DFT results

We ran r2SCAN on tetragonal La-Ni-Au-Sn compound LaNiAuSn2 [P4/nmm, no. 129] and found that its CIE L* is 76, its CIELAB a* (+ red, − green) is -1, its b* value is 7 and its CIELAB chroma C* is 7. When tetragonal Zr-In-Al compound ZrIn2Al [I-4m2, no. 119] is calculated with r2SCAN, the CIE L* is 80, the CIELAB a* (+ red, − green) is -3, the b* value is -4 and the CIELAB chroma C* is 5. When tetragonal YRuIrSi2 (yttrium ruthenium iridium silicide) [I-4m2, no. 119] is calculated with r2SCAN, the CIE L* is 73, the CIELAB a* (+ red, − green) is -2, the b* value is 6 and the CIELAB chroma C* is 6. We ran r2SCAN on La2Pd6P [R-3m] and found that its CIE L* is 74, its CIELAB a* (+ red, − green) is -2, its b* value is 1 and its CIELAB chroma C* is 2. We ran r2SCAN on Ca2CuSi3 [Fmmm] and found that its CIE L* is 71, its CIELAB a* (+ red, − green) is -1, its b* value is -1 and its CIELAB chroma C* is 2. We ran r2SCAN on tetragonal Zr2MoRu5B2 (zirconium molybdenum ruthenium boride) [P4/mbm, no. 127] and found that its CIE L* is 80, its CIELAB a* (+ red, − green) is 1, its b* value is 0.00 and its CIELAB chroma C* is 1. When Sr2Zn4Ga3Ge [P-4m2] is calculated with r2SCAN, the CIE L* is 77, the CIELAB a* (+ red, − green) is -5, the b* value is 0.00 and the CIELAB chroma C* is 5. When hexagonal V-Ru-Ir compound V2Ru3Ir3 [P-6m2, no. 187] is calculated with r2SCAN, the CIE L* is 85, the CIELAB a* (+ red, − green) is 0.00, the b* value is -4 and the CIELAB chroma C* is 4. We ran r2SCAN on cubic Mn3GaC (manganese gallium carbide) [Pm-3m, no. 221] and found that its CIE L* is 75, its CIELAB a* (+ red, − green) is 1, its b* value is 1 and its CIELAB chroma C* is 2. When monoclinic Ce6B2C3Br3 [P2/m, no. 10] is calculated with r2SCAN, the CIE L* is 62, the CIELAB a* (+ red, − green) is 0.00, the b* value is 3 and the CIELAB chroma C* is 3. When tetragonal Ba-In compound BaIn4 [I4/mmm, no. 139] is calculated with r2SCAN, the CIE L* is 82, the CIELAB a* (+ red, − green) is -1, the b* value is -4 and the CIELAB chroma C* is 4. We ran r2SCAN on Sc3NbN4 [Cmmm] and found that its CIE L* is 55, its CIELAB a* (+ red, − green) is 36, its b* value is 11 and its CIELAB chroma C* is 37. We ran r2SCAN+rVV10 on triclinic HSeF [P1, no. 1] and found that its CIE L* is 65, its CIELAB a* (+ red, − green) is 3, its b* value is 8 and its CIELAB chroma C* is 8. We ran r2SCAN+rVV10 on SnTe [P63/mmc] and found that its CIE L* is 84, its CIELAB a* (+ red, − green) is -2, its b* value is -1 and its CIELAB chroma C* is 2. When rhombohedral Y-Mg-Au-Zn compound YMg2Au4Zn [R-3m, no. 166] is calculated with r2SCAN, the CIE L* is 83, the CIELAB a* (+ red, − green) is 4, the b* value is -3 and the CIELAB chroma C* is 5. When tetragonal Mg-Ag-Au compound MgAg2Au9 [P4/mmm, no. 123] is calculated with r2SCAN, the CIE L* is 88, the CIELAB a* (+ red, − green) is 9, the b* value is 25 and the CIELAB chroma C* is 27. We ran r2SCAN on tetragonal V-Mn-Fe compound V2MnFe [P4/mmm, no. 123] and found that its CIE L* is 76, its CIELAB a* (+ red, − green) is -1, its b* value is 0.00 and its CIELAB chroma C* is 1. When monoclinic Ca-Ag-Zn compound Ca2AgZn3 [Cm, no. 8] is calculated with r2SCAN, the CIE L* is 87, the CIELAB a* (+ red, − green) is -3, the b* value is 5 and the CIELAB chroma C* is 5. When tetragonal IrBaAsF [P4/nmm, no. 129] is calculated with r2SCAN, the CIE L* is 64, the CIELAB a* (+ red, − green) is -5, the b* value is 0.00 and the CIELAB chroma C* is 5. When monoclinic Ca-Ga-Al compound Ca2Ga3Al [Cm, no. 8] is calculated with r2SCAN, the CIE L* is 81, the CIELAB a* (+ red, − green) is -2, the b* value is -4 and the CIELAB chroma C* is 4. When monoclinic Rh3CuB2 (rhodium copper boride) [C2/m, no. 12] is calculated with r2SCAN, the CIE L* is 79, the CIELAB a* (+ red, − green) is 0.00, the b* value is 6 and the CIELAB chroma C* is 6. When monoclinic Ag-Zn compound AgZn8 [C2/m, no. 12] is calculated with r2SCAN, the CIE L* is 89, the CIELAB a* (+ red, − green) is 1, the b* value is -4 and the CIELAB chroma C* is 4. We ran r2SCAN on orthorhombic Ag2Te2O7 [Imma, no. 74] and found that its CIE L* is 45, its CIELAB a* (+ red, − green) is -3, its b* value is -1 and its CIELAB chroma C* is 3. When orthorhombic Zr-Ta-Pd compound ZrTaPd4 [Cmmm, no. 65] is calculated with r2SCAN, the CIE L* is 72, the CIELAB a* (+ red, − green) is -2, the b* value is -3 and the CIELAB chroma C* is 4. We ran r2SCAN on B2 RuHf [Pm-3m, no. 221] and found that its CIE L* is 76, its CIELAB a* (+ red, − green) is 1, its b* value is 5 and its CIELAB chroma C* is 5. We ran r2SCAN on hexagonal Au-Ga compound Au7Ga3 [P63mc, no. 186] and found that its CIE L* is 87, its CIELAB a* (+ red, − green) is -1, its b* value is 3 and its CIELAB chroma C* is 3. When orthorhombic Y-Ni-Al compound YNi2Al [Pmma, no. 51] is calculated with r2SCAN, the CIE L* is 80, the CIELAB a* (+ red, − green) is 2, the b* value is 2 and the CIELAB chroma C* is 3. When tetragonal Sc3Rh5Pd2P2 (scandium rhodium palladium phosphide) [I4/mmm, no. 139] is calculated with r2SCAN, the CIE L* is 79, the CIELAB a* (+ red, − green) is -1, the b* value is 4 and the CIELAB chroma C* is 4. We ran r2SCAN on Pd2Cu2Ag7 [C2/m] and found that its CIE L* is 81, its CIELAB a* (+ red, − green) is 1, its b* value is 5 and its CIELAB chroma C* is 5. When orthorhombic Ni6Be5B (nickel beryllium boride) [Cmmm, no. 65] is calculated with r2SCAN, the CIE L* is 79, the CIELAB a* (+ red, − green) is -1, the b* value is 4 and the CIELAB chroma C* is 4. When tetragonal Sr-La-Mg-In compound SrLaMgIn [P4mm, no. 99] is calculated with r2SCAN, the CIE L* is 81, the CIELAB a* (+ red, − green) is -1, the b* value is 4 and the CIELAB chroma C* is 4. When tetragonal Y2NiPd3Ge4 (yttrium nickel palladium germanide) [P-4m2, no. 115] is calculated with r2SCAN, the CIE L* is 75, the CIELAB a* (+ red, − green) is 5, the b* value is 6 and the CIELAB chroma C* is 8.